Task: estimate the HSE06+BSE result for PbTiO3 (#38).
Answer: refractive index at λ = 589 nm from the Bethe–Salpeter equation 2.768
Experiment gives PbTiO3 (P4mm) a refractive index of 2.6977 (at 589 nm).